1. BaTa2F6 (P-31m): optPBE-vdW ΔEf -2.83 eV per atom
2. VMoC2 (R3m): r2SCAN+SOC ΔEf -0.37 eV per atom
3. GaB3As3Sb (P3m1): r2SCAN ΔEf 0.08 eV per atom
4. Hf3Co2In3 (P-62m): r2SCAN ΔEf -0.31 eV per atom
5. Mn2GaBi3 (P-4m2): HSE06 ΔEf 0.07 eV per atom
6. Cr2Ga (I4/mmm): RPA@r2SCAN ΔEf -0.08 eV per atom
7. Ga2Al2PSb3 (R3m): PET-OMat-S (machine-learned potential) ΔEf -0.17 eV per atom
8. V2WGe2Si4 (C222): r2SCAN+SOC (remark: doubtful: it includes the strain energy of another functional's geometry) ΔEf -0.23 eV per atom
9. Cu2Ge4Sb5As (Cm): HSE06 ΔEf 0.03 eV per atom
10. TlHHfF6 (P1): WC (remark: doubtful: it includes the strain energy of another functional's geometry) ΔEf -2.81 eV per atom
11. TaIr (Cmcm): r2SCAN+rVV10 ΔEf -0.63 eV per atom
12. chalcopyrite CuTlTe2: LDA (remark: doubtful: it includes the strain energy of another functional's geometry) ΔEf -0.06 eV per atom; vs measured: CuTlTe2 (phase not stated): formation enthalpy = -72.6 kJ/mol (298 K, EMF)